| crystal | case | method | nearest-neighbor distance from adsorbate Mo to surface Mo [Å] | shortest interfacial C–Mo bond, adsorbate C to surface Mo [Å] | shortest interfacial O–Mo bond, adsorbate O to surface Mo [Å] | longest C-C bond length in the adsorbate [Å] | maximum C–O bond distance in the adsorbate [Å] | maximum Mo–O bond distance in the adsorbate [Å] |
|---|---|---|---|---|---|---|---|---|
| Mo(CH3C(O)CHC(CH2)O)(acac) adsorbed on Mo(111) | acac: acetylacetonate | rev-vdW-DF2 | 2.53 | 2.27 | 2.01 | 1.51 | 1.38 | 2.20 |